Relaxed structures from a DFT study of these cases, among others:
- the reaction Hf(acac)3* + F* + Hacac(g) → Hf(acac)4* + HF(g) at a top Hf atom (originally bonded to 6 F) on HfF4(-111)
- the reaction Hf(acac)4* → Hf vacancy + Hf(acac)4(g) at a top Hf atom (originally bonded to 6 F) on HfF4(-111)
- the reaction Hf* + 4 F* → Hf vacancy + HfF4(g) at a top Hf atom (originally bonded to 6 F) on HfF4(-111)
- the reaction Hf* + 4 F* + 4 Hacac(g) → Hf vacancy + Hf(acac)4(g) + 4 HF(g) at a top Hf atom (originally bonded to 6 F) on HfF4(-111)
- the etch reaction HfF4(s) + 4 Hacac(g) → Hf(acac)4(g) + 4 HF(g) of bulk HfF4 (C2/c)
- the reaction Hf(acac)3* + F* + Sn(acac)2(g) → Hf(acac)4* + SnF(acac)(g) at a top Hf atom (originally bonded to 6 F) on HfF4(-111)
- the reaction Hf* + 4 F* + 4 Sn(acac)2(g) → Hf vacancy + Hf(acac)4(g) + 4 SnF(acac)(g) at a top Hf atom (originally bonded to 6 F) on HfF4(-111)
- a top Hf atom (originally bonded to 6 F) carrying 3 acac (the surface has 3 F fewer) on HfF4(-111)

They can include metastable forms and reference structures, such as a clean host or a free molecule. Learned potentials proposed many of the starting structures, and made any amorphous part.

A slab (C20F152H28Hf39O8), relaxed in r2SCAN+rVV10 with the first 69 atoms held:
247
Lattice="12.5099 0 0 -5.5877 14.193 0 0 0 35" pbc="T T F"
F 2.806 2.562 6
F 9.289 7.303 6.003
F 3.25 12.025 6.001
F 7.399 2.317 6.46
F 1.357 7.042 6.458
F 7.832 11.774 6.458
F 9.179 4.508 6.99
F 3.135 9.234 7.002
F -2.896 13.965 7
Hf 2.873 1.562 7.592
Hf 9.352 6.297 7.591
Hf 3.318 11.026 7.593
F 4.962 1.694 7.654
F -1.068 6.424 7.657
F 5.406 11.157 7.656
F 10.967 2.08 7.878
F 4.935 6.812 7.878
F -1.099 11.543 7.879
F 0.926 1.595 8.066
F 7.404 6.326 8.066
F 1.37 11.058 8.068
Hf 6.797 2.468 8.224
Hf 0.766 7.2 8.225
Hf 7.242 11.93 8.226
F 5.95 4.295 8.403
F -0.084 9.026 8.404
F 6.392 13.757 8.407
F 2.838 3.26 8.813
F 9.318 7.992 8.816
F 3.283 12.723 8.813
F 7.476 0.687 8.967
F 1.449 5.42 8.967
F 7.925 10.15 8.967
F 8.323 3.148 9.326
F 2.291 7.88 9.329
F -3.742 12.61 9.329
F 3.163 0.768 9.55
Hf 11.789 1.54 9.489
F 9.638 5.498 9.549
Hf 5.758 6.271 9.489
Hf -0.275 11.001 9.49
F 3.607 10.232 9.551
F 9.937 0.584 9.859
F 3.909 5.311 9.859
F -2.126 10.045 9.86
F 5.786 2.323 10.029
F 0.604 3.093 10.028
F -0.245 7.053 10.029
F 7.082 7.824 10.027
F 6.231 11.78 10.029
F 1.05 12.554 10.03
F 10.603 3.17 10.136
F 4.571 7.9 10.135
F -1.461 12.632 10.136
F 0.861 0.434 10.394
F 7.336 5.162 10.395
F 1.303 9.893 10.395
Hf 2.266 4.192 10.596
Hf 8.743 8.924 10.597
Hf 2.71 13.655 10.597
F 3.833 2.986 11.087
Hf 9.09 4.203 11.057
F -2.197 7.72 11.088
Hf 3.058 8.934 11.057
F 4.281 12.452 11.087
Hf -2.975 13.665 11.057
F 6.87 0.623 11.476
F 0.838 5.354 11.476
F 7.316 10.086 11.477
F 11.599 1.566 11.606
F 5.521 6.223 11.63
F -0.531 10.927 11.627
F 4.407 0.502 11.701
F -1.624 5.234 11.691
F 4.813 9.976 11.705
F 7.513 3.014 11.792
F 1.435 7.778 11.79
F -4.544 12.458 11.796
Hf -0.507 6.927 12.046
Hf 5.983 11.646 12.045
Hf 5.553 2.181 12.065
F 9.231 0.448 12.207
F 3.212 5.119 12.244
F -2.853 9.87 12.249
F 1.694 3.025 12.281
F 8.176 7.791 12.303
F 2.149 12.525 12.34
F 3.812 7.721 12.549
F 2.092 0.617 12.647
F 9.885 3.055 12.598
F 8.547 5.361 12.627
F -2.183 12.473 12.579
F 2.509 10.069 12.666
F 5.94 13.573 12.707
F 5.478 4.077 12.882
F -0.598 8.818 12.918
Hf 10.659 1.303 13.375
F 3.943 2.244 13.427
F -2.112 6.96 13.424
Hf 4.617 6.008 13.466
Hf -1.465 10.728 13.459
F 4.367 11.771 13.456
F 6.337 1.531 13.85
F 0.292 6.336 13.821
F 6.628 10.764 13.757
F 0.146 1.506 13.874
F 6.606 6.273 13.862
F 0.536 11.005 13.875
Hf 2.074 2.137 14.157
Hf 8.518 6.865 14.186
Hf 2.505 11.5 14.205
F 8.746 1.562 14.319
F 2.723 6.259 14.31
F -3.421 11.067 14.315
F 1.505 4.09 14.448
F 7.967 8.785 14.556
F 2.007 13.468 14.64
F 10.68 0.024 14.921
F 10.796 2.723 14.937
F 9.31 4.986 14.915
F 4.71 7.57 14.865
F -1.342 12.26 14.911
F 2.699 0.271 14.993
F 3.148 9.679 15.019
F 4.819 4.874 15.243
F -1.527 9.613 15.222
F 6.888 12.605 15.301
Hf 1.218 5.898 15.631
Hf 7.587 10.699 15.629
Hf 7.344 1.073 15.704
F 3.539 2.51 15.744
F -2.657 7.337 15.712
F 5.39 0.142 15.81
F -0.59 4.808 15.777
F 4.007 11.83 15.821
F 5.846 9.578 15.872
F 1.088 2.28 15.996
F 1.518 11.489 16.034
F 7.481 6.781 16.07
F -0.161 7.353 16.121
F 6.129 2.665 16.158
F 2.715 4.759 16.449
Hf 10.156 3.955 16.464
F 2.483 7.376 16.465
Hf -1.95 13.426 16.49
F 8.989 0.042 16.58
F 8.693 2.538 16.583
Hf 4.112 8.661 16.601
F -3.42 12.051 16.611
F -3.659 9.563 16.71
Hf 5.242 13.159 16.736
F 12.238 0.403 16.974
Hf 4.443 3.815 17.107
Hf -1.739 8.562 17.132
F 0.068 9.565 17.201
F 8.621 4.936 17.278
F 5.117 7.109 17.295
F 6.424 11.512 17.274
F 2.108 0.281 17.437
F -0.677 12.047 17.385
F 11.392 2.633 17.504
F 6.191 4.842 17.588
F 0.92 5.653 17.649
F 2.543 9.631 17.569
F 6.961 0.698 17.679
Hf 0.829 1.868 18.008
F 2.665 2.687 18.098
F -1.634 4.982 18.087
Hf 7.34 6.5 18.142
F 9.284 7.355 18.105
Hf 1.134 11.147 18.092
F 4.342 0.144 18.159
F 4.872 9.485 18.253
F 2.792 12.085 18.3
F 7.046 8.471 18.355
F -2.009 9.826 18.525
F 5.243 2.503 18.594
F 3.919 4.847 18.621
F 5.01 13.548 18.554
F -0.775 7.401 18.698
F 0.478 3.629 19.181
H -3.412 12.618 19.187
Hf -0.127 5.598 19.409
F 0.635 12.939 19.378
Hf 5.866 0.733 19.467
F 0.59 0.914 19.61
O 8.222 5.422 19.674
O 5.91 6.715 19.723
F 0.827 10.242 19.727
O 7.662 10.698 19.757
Hf 6.097 9.381 20.17
O 5.243 11.289 20.249
C -3.115 12.237 20.163
H -2.031 12.184 20.26
F 7.418 1.373 20.354
F 1.351 6.269 20.377
C -3.761 10.914 20.39
H 3.777 13.719 20.547
C 7.736 4.719 20.634
C 5.564 5.838 20.614
H 3.527 6.422 20.589
H 9.309 3.286 20.669
O 4.093 8.905 20.697
O 7.799 8.235 20.813
F 4.656 0.762 20.924
F -1.238 5.229 20.905
H -3.508 12.932 20.913
C 6.403 4.804 21.021
C 4.37 11.749 21.055
H 1.585 8.318 21.244
C -3.173 9.975 21.246
H 5.395 13.595 21.238
C 4.251 6.008 21.279
C 4.377 13.219 21.311
C 8.682 3.838 21.37
C 8.872 8.677 21.374
C 3.276 9.581 21.427
H 9.784 6.774 21.579
H 3.901 5.058 21.679
H -2.242 10.239 21.726
C 3.406 10.942 21.673
H 6.045 4.138 21.793
H 8.158 3.141 22.017
H 9.351 4.463 21.964
C 2.138 8.825 22.031
H 4.36 6.718 22.102
C -2.878 7.672 22.177
O 6.152 9.615 22.15
H 2.676 11.418 22.311
H 3.949 13.442 22.288
H -1.917 8.052 22.518
H 1.469 9.481 22.582
O 7.307 12.131 22.606
H 2.522 8.05 22.7
H 9.035 7.385 23.047
H 6.571 7.275 23.23
C 6.543 9.403 23.37
C 7.55 11.666 23.716
H 5.108 7.944 23.948
C 6.196 8.047 23.91
C 7.185 10.331 24.141
H -4.138 13.525 24.4
C -4.193 12.491 24.732
H -3.178 12.093 24.824
H 6.6 7.883 24.907
H 7.44 10.038 25.152
H -4.648 12.436 25.723

A slab (C20F152H28Hf39O8), relaxed in r2SCAN+rVV10 with the first 69 atoms held:
247
Lattice="12.5099 0 0 -5.5877 14.193 0 0 0 35" pbc="T T F"
F 2.806 2.562 6
F 9.289 7.303 6.003
F 3.25 12.025 6.001
F 7.399 2.317 6.46
F 1.357 7.042 6.458
F 7.832 11.774 6.458
F 9.179 4.508 6.99
F 3.135 9.234 7.002
F -2.896 13.965 7
Hf 2.873 1.562 7.592
Hf 9.352 6.297 7.591
Hf 3.318 11.026 7.593
F 4.962 1.694 7.654
F -1.068 6.424 7.657
F 5.406 11.157 7.656
F 10.967 2.08 7.878
F 4.935 6.812 7.878
F -1.099 11.543 7.879
F 0.926 1.595 8.066
F 7.404 6.326 8.066
F 1.37 11.058 8.068
Hf 6.797 2.468 8.224
Hf 0.766 7.2 8.225
Hf 7.242 11.93 8.226
F 5.95 4.295 8.403
F -0.084 9.026 8.404
F 6.392 13.757 8.407
F 2.838 3.26 8.813
F 9.318 7.992 8.816
F 3.283 12.723 8.813
F 7.476 0.687 8.967
F 1.449 5.42 8.967
F 7.925 10.15 8.967
F 8.323 3.148 9.326
F 2.291 7.88 9.329
F -3.742 12.61 9.329
F 3.163 0.768 9.55
Hf 11.789 1.54 9.489
F 9.638 5.498 9.549
Hf 5.758 6.271 9.489
Hf -0.275 11.001 9.49
F 3.607 10.232 9.551
F 9.937 0.584 9.859
F 3.909 5.311 9.859
F -2.126 10.045 9.86
F 5.786 2.323 10.029
F 0.604 3.093 10.028
F -0.245 7.053 10.029
F 7.082 7.824 10.027
F 6.231 11.78 10.029
F 1.05 12.554 10.03
F 10.603 3.17 10.136
F 4.571 7.9 10.135
F -1.461 12.632 10.136
F 0.861 0.434 10.394
F 7.336 5.162 10.395
F 1.303 9.893 10.395
Hf 2.266 4.192 10.596
Hf 8.743 8.924 10.597
Hf 2.71 13.655 10.597
F 3.833 2.986 11.087
Hf 9.09 4.203 11.057
F -2.197 7.72 11.088
Hf 3.058 8.934 11.057
F 4.281 12.452 11.087
Hf -2.975 13.665 11.057
F 6.87 0.623 11.476
F 0.838 5.354 11.476
F 7.316 10.086 11.477
F 11.537 1.484 11.599
F 5.452 6.155 11.555
F -0.572 10.921 11.615
F 4.402 0.494 11.71
F -1.657 5.249 11.714
F 4.84 9.961 11.7
F 7.518 3.011 11.783
F 1.464 7.752 11.793
F -4.59 12.505 11.787
Hf 5.542 2.186 12.048
Hf -0.488 6.93 12.045
Hf 5.991 11.632 12.085
F 9.224 0.431 12.223
F 3.193 5.128 12.249
F 1.708 3.078 12.321
F 8.209 7.801 12.27
F -2.864 9.854 12.264
F 2.151 12.559 12.354
F 2.08 0.634 12.639
F 9.887 3.029 12.599
F 3.847 7.751 12.569
F 2.499 10.079 12.644
F -2.256 12.439 12.579
F 8.505 5.316 12.685
F 5.499 4.087 12.852
F -0.566 8.81 12.874
F 5.885 13.551 12.863
Hf 10.64 1.264 13.428
F 3.946 2.25 13.427
Hf 4.611 6.009 13.435
F -2.086 6.991 13.436
F 4.36 11.676 13.441
Hf -1.483 10.712 13.485
F 6.534 6.604 13.6
F 6.318 1.547 13.827
F 0.117 1.638 13.779
F 0.281 6.304 13.843
F 0.516 11.061 13.787
F 6.777 11.023 13.858
Hf 8.527 6.866 14.091
Hf 2.073 2.114 14.169
Hf 2.469 11.54 14.179
F 8.727 1.501 14.333
F 2.705 6.319 14.305
F -3.361 10.881 14.469
F 1.54 4.078 14.602
F 7.849 8.737 14.618
F 1.834 13.482 14.696
F 4.71 7.576 14.928
F -1.353 12.296 14.866
F 2.733 0.28 14.971
F 10.745 2.743 14.958
F 9.466 5.038 14.955
F 3.124 9.71 15.002
F 4.883 4.918 15.145
F 10.883 0.162 15.163
F -1.284 9.553 15.214
Hf 7.217 1.146 15.688
F 3.434 2.628 15.717
Hf 1.237 5.895 15.656
F 7.425 6.212 15.687
F -2.778 7.415 15.721
F 3.812 12.124 15.702
F 5.308 0.224 15.839
F 5.572 9.889 15.789
F -0.539 4.753 15.853
Hf 7.588 10.52 15.873
F 0.966 2.052 15.969
F 1.403 11.359 15.968
F 6.47 12.278 16.027
F 6.058 2.754 16.065
F -0.224 7.268 16.166
F 8.894 0.29 16.52
F 8.572 2.705 16.528
Hf 10.159 3.954 16.486
F 2.896 5.057 16.473
F 2.401 7.512 16.477
Hf 4.111 8.677 16.537
Hf -1.949 13.394 16.506
F -3.54 12.182 16.56
F -3.236 9.739 16.723
F 7.182 8.454 16.963
Hf 4.885 13.307 17.004
Hf 4.426 3.837 17.132
Hf -1.658 8.532 17.152
F -0.771 11.831 17.238
F 5.168 7.029 17.325
F 0.189 9.442 17.325
F 2.236 0.435 17.391
F 12.211 0.16 17.526
F 11.356 2.534 17.474
F 6.223 4.803 17.525
F 8.66 5.025 17.488
F 2.78 9.854 17.52
F 6.878 0.788 17.701
F 0.952 5.572 17.705
Hf 7.264 6.602 17.68
F 2.384 3.074 17.904
F 7.194 10.745 17.876
F 2.592 12.482 17.935
Hf 0.844 1.852 18.024
Hf 1.139 11.186 18.015
F -1.61 4.888 18.148
F 9.2 7.405 18.076
F 4.94 11.629 18.051
F 5.055 9.243 18.246
F 4.803 2.241 18.262
F -1.207 14.017 18.262
F 4.061 4.809 18.74
F -0.776 7.277 18.718
F -1.844 9.595 18.761
O 4.468 14.162 18.807
H 9.015 2.198 19.095
F 0.289 3.516 19.332
F 0.447 12.551 19.317
Hf -0.108 5.52 19.466
Hf 5.877 0.677 19.579
F 1.452 1.173 19.687
O 7.103 6.603 19.655
O 1.434 10.077 19.681
Hf 5.817 10.564 19.721
C 10.391 0.716 19.785
O 6.574 12.505 19.898
C 9.613 1.981 19.979
O 7.503 9.331 19.985
F 6.445 2.419 20.168
H 10.275 2.815 20.218
O 3.953 11.312 20.403
F 7.434 0.046 20.526
H 8.465 4.495 20.454
F 1.328 6.183 20.525
O 4.918 8.824 20.602
C 11.441 0.436 20.658
C 7.887 6.508 20.691
H -2.656 10.405 20.682
C 6.707 13.513 20.67
H 8.913 1.853 20.807
C 8.358 8.95 20.842
H -0.638 9.221 20.822
F 4.545 0.393 20.911
F -1.382 5.337 20.883
H 4.548 6.318 20.916
C 1.31 10.065 20.959
H -3.755 13.196 21.123
C 8.044 5.135 21.233
C 8.536 7.602 21.224
H 11.662 1.202 21.389
H 7.058 4.716 21.45
H 0.591 8.173 21.523
C 0.218 9.201 21.497
C -3.301 10.002 21.469
C 3.297 11.496 21.477
C -4.669 13.493 21.64
H 3.156 7.042 21.668
C 4.89 8.254 21.731
C 4.236 6.914 21.776
H -3.931 10.819 21.814
C 2.122 10.796 21.809
O 6.218 10.794 21.825
H 9.24 7.408 22.02
H 1.08 0.268 22.106
H 8.687 5.104 22.109
H 3.319 13.479 22.102
H -2.687 9.618 22.28
C 3.767 12.539 22.44
H 4.847 12.648 22.415
H -4.889 12.741 22.401
H -0.068 9.487 22.507
H 4.438 6.386 22.706
H 1.795 10.875 22.837
C 5.421 8.842 22.892
C 6.039 10.083 22.878
H 3.415 12.342 23.451
H 5.344 8.308 23.828
C 6.563 10.679 24.15
H 7.644 10.821 24.068
H 6.123 11.668 24.298
H 6.351 10.056 25.015

A slab (C20F152H28Hf39O8), relaxed in r2SCAN+rVV10 with the first 69 atoms held:
247
Lattice="12.5099 0 0 -5.5877 14.193 0 0 0 35" pbc="T T F"
F 2.806 2.562 6
F 9.289 7.303 6.003
F 3.25 12.025 6.001
F 7.399 2.317 6.46
F 1.357 7.042 6.458
F 7.832 11.774 6.458
F 9.179 4.508 6.99
F 3.135 9.234 7.002
F -2.896 13.965 7
Hf 2.873 1.562 7.592
Hf 9.352 6.297 7.591
Hf 3.318 11.026 7.593
F 4.962 1.694 7.654
F -1.068 6.424 7.657
F 5.406 11.157 7.656
F 10.967 2.08 7.878
F 4.935 6.812 7.878
F -1.099 11.543 7.879
F 0.926 1.595 8.066
F 7.404 6.326 8.066
F 1.37 11.058 8.068
Hf 6.797 2.468 8.224
Hf 0.766 7.2 8.225
Hf 7.242 11.93 8.226
F 5.95 4.295 8.403
F -0.084 9.026 8.404
F 6.392 13.757 8.407
F 2.838 3.26 8.813
F 9.318 7.992 8.816
F 3.283 12.723 8.813
F 7.476 0.687 8.967
F 1.449 5.42 8.967
F 7.925 10.15 8.967
F 8.323 3.148 9.326
F 2.291 7.88 9.329
F -3.742 12.61 9.329
F 3.163 0.768 9.55
Hf 11.789 1.54 9.489
F 9.638 5.498 9.549
Hf 5.758 6.271 9.489
Hf -0.275 11.001 9.49
F 3.607 10.232 9.551
F 9.937 0.584 9.859
F 3.909 5.311 9.859
F -2.126 10.045 9.86
F 5.786 2.323 10.029
F 0.604 3.093 10.028
F -0.245 7.053 10.029
F 7.082 7.824 10.027
F 6.231 11.78 10.029
F 1.05 12.554 10.03
F 10.603 3.17 10.136
F 4.571 7.9 10.135
F -1.461 12.632 10.136
F 0.861 0.434 10.394
F 7.336 5.162 10.395
F 1.303 9.893 10.395
Hf 2.266 4.192 10.596
Hf 8.743 8.924 10.597
Hf 2.71 13.655 10.597
F 3.833 2.986 11.087
Hf 9.09 4.203 11.057
F -2.197 7.72 11.088
Hf 3.058 8.934 11.057
F 4.281 12.452 11.087
Hf -2.975 13.665 11.057
F 6.87 0.623 11.476
F 0.838 5.354 11.476
F 7.316 10.086 11.477
F 11.537 1.483 11.6
F 5.452 6.155 11.555
F -0.572 10.922 11.615
F 4.402 0.493 11.71
F -1.656 5.249 11.714
F 4.84 9.96 11.7
F 7.518 3.011 11.782
F 1.464 7.752 11.793
F -4.592 12.506 11.787
Hf 5.542 2.186 12.048
Hf -0.488 6.93 12.045
Hf 5.991 11.632 12.084
F 9.224 0.431 12.222
F 3.193 5.128 12.248
F 1.708 3.078 12.321
F 8.21 7.801 12.269
F -2.863 9.854 12.263
F 2.151 12.559 12.354
F 2.08 0.635 12.638
F 9.886 3.029 12.598
F 3.847 7.75 12.568
F 2.5 10.079 12.643
F -2.258 12.438 12.578
F 8.506 5.316 12.684
F 5.499 4.087 12.853
F -0.567 8.81 12.873
F 5.884 13.551 12.864
Hf 10.641 1.264 13.428
F 3.946 2.25 13.426
Hf 4.612 6.009 13.435
F -2.086 6.991 13.436
F 4.36 11.676 13.441
Hf -1.482 10.712 13.485
F 6.534 6.604 13.6
F 6.319 1.549 13.827
F 0.117 1.638 13.779
F 0.282 6.305 13.843
F 0.517 11.059 13.788
F 6.777 11.022 13.858
Hf 8.527 6.866 14.091
Hf 2.073 2.114 14.169
Hf 2.47 11.541 14.179
F 8.728 1.499 14.333
F 2.705 6.319 14.304
F -3.361 10.881 14.468
F 1.54 4.077 14.601
F 7.849 8.737 14.618
F 1.834 13.482 14.695
F 4.711 7.576 14.926
F -1.353 12.296 14.863
F 2.734 0.28 14.969
F 10.745 2.744 14.957
F 9.467 5.038 14.954
F 3.124 9.711 15.002
F 4.885 4.918 15.147
F 10.886 0.163 15.165
F -1.284 9.553 15.214
Hf 7.217 1.146 15.689
F 3.436 2.628 15.715
Hf 1.237 5.895 15.656
F 7.425 6.211 15.687
F -2.779 7.416 15.721
F 3.813 12.126 15.701
F 5.308 0.224 15.837
F 5.573 9.888 15.789
F -0.538 4.753 15.852
Hf 7.589 10.52 15.871
F 0.967 2.053 15.97
F 1.404 11.361 15.969
F 6.471 12.277 16.027
F 6.058 2.754 16.066
F -0.224 7.268 16.165
F 8.893 0.288 16.52
F 8.573 2.705 16.527
Hf 10.16 3.953 16.485
F 2.896 5.057 16.471
F 2.401 7.512 16.476
Hf 4.112 8.677 16.538
Hf -1.949 13.394 16.505
F -3.54 12.182 16.558
F -3.236 9.739 16.723
F 7.183 8.454 16.963
Hf 4.887 13.309 17.003
Hf 4.425 3.838 17.13
Hf -1.658 8.532 17.153
F -0.772 11.832 17.236
F 5.169 7.03 17.323
F 0.189 9.442 17.324
F 2.237 0.435 17.388
F 12.215 0.159 17.527
F 11.357 2.534 17.473
F 6.224 4.803 17.526
F 8.661 5.025 17.487
F 2.779 9.853 17.518
F 6.878 0.787 17.701
F 0.952 5.571 17.704
Hf 7.265 6.601 17.679
F 2.385 3.076 17.9
F 7.195 10.744 17.877
F 2.593 12.481 17.937
Hf 0.846 1.852 18.026
Hf 1.139 11.186 18.015
F 4.942 11.631 18.048
F -1.609 4.889 18.146
F 9.203 7.404 18.075
F 5.055 9.244 18.246
F 4.805 2.244 18.264
F -1.205 14.018 18.26
F 4.06 4.812 18.737
F -0.774 7.277 18.719
F -1.843 9.595 18.761
O 4.468 14.165 18.806
H 9.031 2.212 19.091
F 0.29 3.515 19.331
F 0.444 12.548 19.316
Hf -0.108 5.52 19.466
Hf 5.876 0.677 19.579
F 1.472 1.18 19.684
O 7.106 6.603 19.655
O 1.436 10.075 19.681
Hf 5.824 10.564 19.717
C 10.4 0.722 19.779
O 6.578 12.508 19.891
C 9.618 1.984 19.98
O 7.512 9.333 19.984
F 6.445 2.416 20.174
H 10.273 2.816 20.243
O 3.959 11.307 20.398
F 7.435 0.043 20.521
H 8.433 4.484 20.457
F 1.327 6.181 20.527
C 11.458 0.446 20.643
O 4.932 8.823 20.602
C 7.888 6.508 20.692
H -2.649 10.405 20.689
C 6.718 13.519 20.658
H 8.904 1.84 20.794
C 8.364 8.95 20.842
H -0.633 9.22 20.827
F 4.545 0.388 20.91
F -1.383 5.334 20.882
H 4.59 6.309 20.94
C 1.314 10.067 20.96
H -3.747 13.188 21.113
C 8.038 5.137 21.24
C 8.539 7.602 21.224
H 11.684 1.214 21.371
H 7.05 4.734 21.479
H 0.598 8.176 21.531
C 0.223 9.204 21.501
C -3.295 10 21.473
C 3.302 11.498 21.471
H 3.171 7.039 21.631
C -4.657 13.496 21.628
C 4.899 8.258 21.733
C 4.247 6.918 21.78
H -3.926 10.816 21.82
C 2.127 10.801 21.807
O 6.226 10.8 21.821
H 9.241 7.406 22.022
H 1.099 0.271 22.088
H 8.695 5.103 22.104
H 3.331 13.486 22.08
H -2.683 9.613 22.284
C 3.774 12.547 22.427
H -4.884 12.749 22.393
H 4.855 12.65 22.405
H -0.063 9.493 22.511
H 4.42 6.404 22.724
H 1.8 10.884 22.834
C 5.425 8.852 22.894
C 6.043 10.093 22.876
H 3.417 12.361 23.439
H 5.344 8.323 23.832
C 6.563 10.695 24.147
H 7.642 10.847 24.065
H 6.113 11.68 24.294
H 6.357 10.071 25.013
